Simulation summary

1. 1,3-cyclohexadiene adsorbed on bare Cu(111), molecularly adsorbed at 1.14 per nm²: rev-vdW-DF2 (remark: the same calculation in r2SCAN+rVV10 missed its lab check) adsorption energy (negative if bound) -0.69 eV